{"formula": "Ga3Ti2Zr3", "sg": "P6_3/mcm", "xc": "r²SCAN+rVV10", "mass per unit volume [g/cc]": 6.49, "energy relative to the most stable decomposition products [meV per atom]": -9, "cohesive energy (E_coh) [eV atom⁻¹]": 5.21, "total DOS at the Fermi energy [per eV per atom]": 0.63}
{"formula": "NbS3-I", "xc": "vdW-DF3-opt2", "mass per unit volume [g/cc]": 4.15, "energy relative to the most stable decomposition products [meV per atom]": 37, "measured": "density = 4.143 g/cm³ (distorted ZrSe3 type)"}
{"formula": "TbTaO4", "sg": "C2/c", "xc": "DFT-r2SCAN", "mass per unit volume [g/cc]": 9.04, "energy relative to the most stable decomposition products [meV per atom]": 5}
{"formula": "MoNbC", "sg": "Fdd2", "xc": "DFT-r2SCAN", "mass per unit volume [g/cc]": 8.46, "energy relative to the most stable decomposition products [meV per atom]": 85, "cohesive energy (E_coh) [eV atom⁻¹]": 6.92, "total DOS at the Fermi energy [per eV per atom]": 0.46}
{"formula": "BaCuTeF", "sg": "P4/nmm", "xc": "DFT-r2SCAN", "mass per unit volume [g/cc]": 6.27, "energy relative to the most stable decomposition products [meV per atom]": -10, "cohesive energy (E_coh) [eV atom⁻¹]": 4.40}
{"formula": "NbReSi", "sg": "Ima2", "xc": "DFT-r2SCAN", "mass per unit volume [g/cc]": 11.36, "energy relative to the most stable decomposition products [meV per atom]": -74, "cohesive energy (E_coh) [eV atom⁻¹]": 6.79, "total DOS at the Fermi energy [per eV per atom]": 0.43}
{"formula": "WZ InP", "xc": "r²SCAN+rVV10", "mass per unit volume [g/cc]": 4.75, "energy relative to the most stable decomposition products [meV per atom]": -247, "cohesive energy (E_coh) [eV atom⁻¹]": 3.44, "measured": "InP (F-43m): cohesive energy = 155.7 kcal/mol (298 K); InP (cubic -43m, F-43m): density = 4787 kg/m³"}
{"formula": "Ca6Si2O", "sg": "P2_1/c", "xc": "r²SCAN+rVV10", "mass per unit volume [g/cc]": 2.35, "energy relative to the most stable decomposition products [meV per atom]": 68, "cohesive energy (E_coh) [eV atom⁻¹]": 3.91}
{"formula": "Ni3In", "sg": "P63/mmc", "xc": "DFT-PBEsol", "mass per unit volume [g/cc]": 9.66, "energy relative to the most stable decomposition products [meV per atom]": 18, "total DOS at the Fermi energy [per eV per atom]": 1.15}
{"formula": "CoK2O2", "sg": "P2_1/c", "xc": "DFT-r2SCAN", "mass per unit volume [g/cc]": 2.99, "energy relative to the most stable decomposition products [meV per atom]": 18, "cohesive energy (E_coh) [eV atom⁻¹]": 3.78}
{"formula": "InCuNi2", "sg": "I4/mmm", "xc": "DFT-r2SCAN", "mass per unit volume [g/cc]": 9.51, "energy relative to the most stable decomposition products [meV per atom]": 46, "cohesive energy (E_coh) [eV atom⁻¹]": 3.97, "total DOS at the Fermi energy [per eV per atom]": 0.33}
{"formula": "IrTaTi4", "sg": "C2/m", "xc": "DFT-r2SCAN", "mass per unit volume [g/cc]": 9.59, "energy relative to the most stable decomposition products [meV per atom]": 21, "cohesive energy (E_coh) [eV atom⁻¹]": 6.00, "total DOS at the Fermi energy [per eV per atom]": 1.06}
{"formula": "Co12Sc2P7", "sg": "P-6", "xc": "DFT-r2SCAN", "mass per unit volume [g/cc]": 7.09, "energy relative to the most stable decomposition products [meV per atom]": 1, "cohesive energy (E_coh) [eV atom⁻¹]": 4.93, "total DOS at the Fermi energy [per eV per atom]": 0.35}
{"formula": "InMnO3", "sg": "P6_3/mmc", "xc": "DFT-r2SCAN", "mass per unit volume [g/cc]": 6.27, "energy relative to the most stable decomposition products [meV per atom]": -4, "cohesive energy (E_coh) [eV atom⁻¹]": 4.80}
{"formula": "AlZnK2F7", "sg": "Imma", "xc": "DFT-r2SCAN", "mass per unit volume [g/cc]": 3.39, "energy relative to the most stable decomposition products [meV per atom]": 4, "cohesive energy (E_coh) [eV atom⁻¹]": 4.44}
{"formula": "Au2BaO4", "sg": "I4_1/a", "xc": "DFT-r2SCAN", "mass per unit volume [g/cc]": 9.19, "energy relative to the most stable decomposition products [meV per atom]": -227, "cohesive energy (E_coh) [eV atom⁻¹]": 4.11}
{"formula": "Pd3Na2O4", "sg": "Immm", "xc": "DFT-r2SCAN", "mass per unit volume [g/cc]": 6.50, "energy relative to the most stable decomposition products [meV per atom]": -6, "cohesive energy (E_coh) [eV atom⁻¹]": 3.86, "measured": "density = 6.5 g/cm³ (orthorhombic, X-ray density, X-ray diffraction)"}
{"formula": "MnVP2", "sg": "Pmc2_1", "case": "no spin", "xc": "DFT-r2SCAN", "mass per unit volume [g/cc]": 5.69, "cohesive energy (E_coh) [eV atom⁻¹]": 4.29, "total DOS at the Fermi energy [per eV per atom]": 0.503}
{"formula": "AlFe3Tb2", "sg": "R-3m", "xc": "DFT-r2SCAN", "mass per unit volume [g/cc]": 8.16, "energy relative to the most stable decomposition products [meV per atom]": 42, "total DOS at the Fermi energy [per eV per atom]": 0.69}
{"formula": "Mn6Si2B", "sg": "P-62m", "xc": "DFT-PBEsol", "mass per unit volume [g/cc]": 7.07, "energy relative to the most stable decomposition products [meV per atom]": 80, "total DOS at the Fermi energy [per eV per atom]": 1.11}
{"formula": "anti-La2O3-type Mg3N2", "xc": "DFT-r2SCAN", "mass per unit volume [g/cc]": 2.93, "cohesive energy (E_coh) [eV atom⁻¹]": 3.73, "measured": "Mg3N2 (Ia-3): cohesive energy = 439.58 kcal/mol (0 K); Mg3N2 (body-centred cubic, Ia-3): density = 2.71 g/cm³"}
{"formula": "CaVP2O8", "sg": "C2/m", "xc": "r²SCAN+U", "mass per unit volume [g/cc]": 3.26, "energy relative to the most stable decomposition products [meV per atom]": -4}
{"formula": "RaZnC2O6", "sg": "R-3", "xc": "DFT-r2SCAN", "mass per unit volume [g/cc]": 5.39, "energy relative to the most stable decomposition products [meV per atom]": 21, "cohesive energy (E_coh) [eV atom⁻¹]": 5.48}
{"formula": "Sc4SeS3", "sg": "Cmmm", "xc": "r²SCAN+rVV10", "mass per unit volume [g/cc]": 4.05, "energy relative to the most stable decomposition products [meV per atom]": 32, "cohesive energy (E_coh) [eV atom⁻¹]": 5.68, "total DOS at the Fermi energy [per eV per atom]": 0.46}